Rb3Ca2H4F3 [Immm]
functional: r2SCAN
average QTAIM atomic volume of Rb: 29.0 Å3
average QTAIM atomic volume of Ca: 12.7 Å3
average QTAIM atomic volume of H: 17.6 Å3
average QTAIM atomic volume of F: 16.9 Å3

Li6CuB4O10 [P-1]
functional: r²SCAN+U
average QTAIM atomic volume of Li: 3.1 Å3
average QTAIM atomic volume of Cu: 10.4 Å3
average QTAIM atomic volume of B: 1.5 Å3
average QTAIM atomic volume of O: 16.1 Å3

SrRhCuAs2 [I-4m2]
functional: r2SCAN
average QTAIM atomic volume of Sr: 18.6 Å3
average QTAIM atomic volume of Rh: 19.5 Å3
average QTAIM atomic volume of Cu: 13.5 Å3
average QTAIM atomic volume of As: 22.9 Å3

K2CdPo2 [Ibam]
functional: r²SCAN+rVV10
average QTAIM atomic volume of K: 24.4 Å3
average QTAIM atomic volume of Cd: 23.4 Å3
average QTAIM atomic volume of Po: 63.4 Å3

LaMg5Ru2 [P42/ncm]
functional: r2SCAN
average QTAIM atomic volume of La: 24.5 Å3
average QTAIM atomic volume of Mg: 9.3 Å3
average QTAIM atomic volume of Ru: 48.8 Å3

YCrMoO6 [P-31c]
functional: r²SCAN+U
average QTAIM atomic volume of Y: 12.8 Å3
average QTAIM atomic volume of Cr: 7.6 Å3
average QTAIM atomic volume of Mo: 8.3 Å3
average QTAIM atomic volume of O: 13.4 Å3

K6Au2I3Cl [C2/m]
functional: r²SCAN+rVV10
average QTAIM atomic volume of K: 22.3 Å3
average QTAIM atomic volume of Au: 52.1 Å3
average QTAIM atomic volume of I: 59.5 Å3
average QTAIM atomic volume of Cl: 42.3 Å3

SnIrS3 [P21/m]
functional: r²SCAN+rVV10
average QTAIM atomic volume of Sn: 18.6 Å3
average QTAIM atomic volume of Ir: 15.8 Å3
average QTAIM atomic volume of S: 22.1 Å3

Hf3Cu2Zn9 [Immm]
functional: r2SCAN
average QTAIM atomic volume of Hf: 15.3 Å3
average QTAIM atomic volume of Cu: 14.1 Å3
average QTAIM atomic volume of Zn: 15.3 Å3

BaPd2Au [R-3m]
functional: r2SCAN
average QTAIM atomic volume of Ba: 23.7 Å3
average QTAIM atomic volume of Pd: 19.9 Å3
average QTAIM atomic volume of Au: 21.7 Å3

CoPd12Au3 [P4/mmm]
functional: r2SCAN
average QTAIM atomic volume of Co: 11.0 Å3
average QTAIM atomic volume of Pd: 15.1 Å3
average QTAIM atomic volume of Au: 17.2 Å3

Cs2NbTe3 [Cmcm]
functional: r²SCAN+rVV10
average QTAIM atomic volume of Cs: 41.4 Å3
average QTAIM atomic volume of Nb: 18.2 Å3
average QTAIM atomic volume of Te: 51.8 Å3

CePu2O4 [Fd-3m]
functional: r²SCAN+U
average QTAIM atomic volume of Ce: 24.6 Å3
average QTAIM atomic volume of Pu: 19.2 Å3
average QTAIM atomic volume of O: 15.8 Å3

CaAu2Si2 [I4/mmm]
functional: r2SCAN
average QTAIM atomic volume of Ca: 13.6 Å3
average QTAIM atomic volume of Au: 23.4 Å3
average QTAIM atomic volume of Si: 16.9 Å3

Pb4AlSb3O13 [R3m]
functional: r2SCAN
average QTAIM atomic volume of Pb: 20.6 Å3
average QTAIM atomic volume of Al: 3.5 Å3
average QTAIM atomic volume of Sb: 8.9 Å3
average QTAIM atomic volume of O: 13.1 Å3

La4AuTeSe2 [P2/m]
functional: r²SCAN+rVV10
average QTAIM atomic volume of La: 23.8 Å3
average QTAIM atomic volume of Au: 38.0 Å3
average QTAIM atomic volume of Te: 40.4 Å3
average QTAIM atomic volume of Se: 33.5 Å3

NiTa2O6 [Pbcn]
functional: r²SCAN+U
average QTAIM atomic volume of Ni: 8.8 Å3
average QTAIM atomic volume of Ta: 9.3 Å3
average QTAIM atomic volume of O: 12.3 Å3

Ag2AlS3 [Imm2]
functional: r2SCAN
average QTAIM atomic volume of Ag: 21.0 Å3
average QTAIM atomic volume of Al: 5.3 Å3
average QTAIM atomic volume of S: 27.7 Å3

RbTl3Br4 [Cmmm]
functional: r²SCAN+rVV10
average QTAIM atomic volume of Rb: 28.4 Å3
average QTAIM atomic volume of Tl: 33.6 Å3
average QTAIM atomic volume of Br: 41.5 Å3

antiperovskite Mn3PdN
functional: r2SCAN
average QTAIM atomic volume of Mn: 10.9 Å3
average QTAIM atomic volume of Pd: 20.6 Å3
average QTAIM atomic volume of N: 9.7 Å3

nowackiite (Cu6Zn3As4S12)
functional: r2SCAN
average QTAIM atomic volume of Cu: 13.6 Å3
average QTAIM atomic volume of Zn: 13.2 Å3
average QTAIM atomic volume of As: 19.5 Å3
average QTAIM atomic volume of S: 23.1 Å3

KLiPu2Te4 [Cmcm]
functional: r²SCAN+rVV10
average QTAIM atomic volume of K: 22.8 Å3
average QTAIM atomic volume of Li: 3.7 Å3
average QTAIM atomic volume of Pu: 23.5 Å3
average QTAIM atomic volume of Te: 48.6 Å3

C10H8BrS8 [C2/c]
functional: r²SCAN+rVV10
average QTAIM atomic volume of C: 9.6 Å3
average QTAIM atomic volume of H: 6.2 Å3
average QTAIM atomic volume of S: 22.4 Å3
average QTAIM atomic volume of Br: 42.8 Å3

RbPb2F7 [Cmmm]
functional: r2SCAN
average QTAIM atomic volume of Rb: 28.1 Å3
average QTAIM atomic volume of Pb: 16.0 Å3
average QTAIM atomic volume of F: 16.6 Å3

CuTi3S6 [R-3]
functional: r2SCAN
average QTAIM atomic volume of Cu: 11.0 Å3
average QTAIM atomic volume of Ti: 8.9 Å3
average QTAIM atomic volume of S: 23.2 Å3

V3Cu2N [P4132]
functional: r2SCAN
average QTAIM atomic volume of V: 9.9 Å3
average QTAIM atomic volume of Cu: 13.6 Å3
average QTAIM atomic volume of N: 9.6 Å3

MnZr2N3 [Immm]
functional: r2SCAN
average QTAIM atomic volume of Mn: 10.1 Å3
average QTAIM atomic volume of Zr: 11.1 Å3
average QTAIM atomic volume of N: 11.4 Å3

Rb2TlYCl6 [P21/c]
functional: r²SCAN+rVV10
average QTAIM atomic volume of Rb: 28.5 Å3
average QTAIM atomic volume of Tl: 31.7 Å3
average QTAIM atomic volume of Y: 13.8 Å3
average QTAIM atomic volume of Cl: 35.9 Å3

Ca2Pt9Al16 [Immm]
functional: r2SCAN
average QTAIM atomic volume of Ca: 13.8 Å3
average QTAIM atomic volume of Pt: 34.6 Å3
average QTAIM atomic volume of Al: 7.0 Å3

Sc2Ni5AlB2 [P4/mbm]
functional: r2SCAN
average QTAIM atomic volume of Sc: 9.7 Å3
average QTAIM atomic volume of Ni: 14.1 Å3
average QTAIM atomic volume of Al: 8.2 Å3
average QTAIM atomic volume of B: 8.6 Å3

KTiVBr6 [C2/c]
functional: r²SCAN+U+rVV10
average QTAIM atomic volume of K: 21.9 Å3
average QTAIM atomic volume of Ti: 10.4 Å3
average QTAIM atomic volume of V: 12.2 Å3
average QTAIM atomic volume of Br: 38.3 Å3

Sc2CoAs [Amm2]
functional: r2SCAN
average QTAIM atomic volume of Sc: 11.6 Å3
average QTAIM atomic volume of Co: 22.3 Å3
average QTAIM atomic volume of As: 25.3 Å3